compound & system & method & remark & result \\
\hline
pristine TiN(100) & reaction [C4H12NSi]* + Zr(NMe2)4 → NMe2* + [C4H12NSi]Zr(NMe2)3* (Zr(NMe2)4 = tetrakis(dimethylamido)zirconium) at a full inhibitor layer of bis(dimethylamino)dimethylsilane (bound by SiMe2(NMe2)2 → SiC4H12N* + C2H6N*; 1.1 per nm²), 1.78 nm² cell & r2SCAN+rVV10 & not checked against measurements; other bonds change too & reaction energy from the separated reactants to the adsorbed products 0.74 eV \\
the reaction CH3Cl* → CH3* + Cl* on Mo(321) & - & RPBE//rev-vdW-DF2 & not checked against measurements & reaction energy at infinite separation of the adsorbed species -2.73 eV \\
elementary step C$_2$H$_4$* → 2CH$_2$* on the Rh(211) surface & - & optB88-vdW//rev-vdW-DF2 & not checked against measurements & reaction energy at infinite separation of the adsorbed species 0.29 eV \\
elementary step SiBr$_4$* → SiBr$_3$* + Br* on Si-terminated MoSi$_2$(10-11) (hexagonal phase) & - & RPBE//rev-vdW-DF2 & not checked against measurements; the surface itself rearranges & reaction energy at infinite separation of the adsorbed species -0.34 eV \\
splitting of Al(CH$_2$CHCH$_2$)(CH$_3$)* into Al(CH$_2$CHCH$_2$)* + CH$_3$* on the mixed aluminum/iridium-terminated IrAl(110) surface & - & RPBE//rev-vdW-DF2 & this method puts whole depositions too far uphill & reaction energy at infinite separation of the adsorbed species 0.56 eV \\
clean W(110) surface & reaction MoF6 → MoF5* + F* at a full inhibitor layer of butanethiol (bound by BuSH → C4H9* + S* + ½ H2; 2.7 per nm²), less one molecule per cell,, 1.48 nm² cell & optB88-vdW//r2SCAN+rVV10 & not checked against measurements & reaction energy from the separated reactants to the adsorbed products -3.82 eV \\
ring-opening reaction of cyclo[C(C)CCHCHCH]* to adsorbed CCHCHCHCC over Ru(0001) & - & optB88-vdW//rev-vdW-DF2 & not checked against measurements & reaction energy at infinite separation of the adsorbed species -0.42 eV \\
fragmentation of adsorbed Mo(CO)6 into Mo(CO)5 and CO adspecies on Si-terminated Mo3Si(110) & - & rev-vdW-DF2 & this method puts whole depositions too far uphill; a bond is so stretched that an adsorbate may be little more than its pieces & reaction energy at infinite separation of the adsorbed species -2.21 eV \\
amorphous Al$_2$O$_3$ with 7.2 OH per 100 Å² of surface & reaction HfI4 → HfI3* + I*, 1.11 nm² cell & rev-vdW-DF2//r2SCAN+rVV10 & not checked against measurements; one patch of a glass that a learned potential made; other bonds change too; the slab has a lower form & reaction energy from the separated reactants to the adsorbed products -1.78 eV \\
the reaction MoNBr3* → MoNBr2* + Br* on Mo/N-terminated β-Mo2N(001) & - & r2SCAN+rVV10//rev-vdW-DF2 & this method puts whole depositions too far uphill & reaction energy at infinite separation of the adsorbed species -0.01 eV \\
amorphous SiO2 with 4.1 OH per nm² & reaction APTES → SiC9H23NO3(H)* (in which the surface's O-H bond parts, with what it took from the surface in brackets; APTES = (3-aminopropyl)triethoxysilane), 1.45 nm² cell & optB88-vdW//r2SCAN+rVV10 & not checked against measurements; one patch of a glass that a learned potential made; the slab has a lower form & reaction energy from the separated reactants to the adsorbed products -2.27 eV \\
the reaction Ta(N(CH3)2)2(NH2)* → Ta(N(CH3)2)(NH2)* + N(CH3)2* on N-terminated ε-TaN(10-11) & - & optB88-vdW//rev-vdW-DF2 & this method puts whole depositions too far uphill & reaction energy at infinite separation of the adsorbed species -0.34 eV \\